DFT results

| compound | case | functional | remark | E_seg^FS (substitutional site in bulk Ru → most stable site on either fracture surface, negative = bound) [eV] |
|---|---|---|---|---|
| Al at the Σ13 (31-40)[0001] symmetric tilt grain boundary in hcp Ru | solute concentration at the boundary of 1 atom/0.83 nm² | r²SCAN | not checked against measurements; the host has moments that may be an artifact | -1.44 |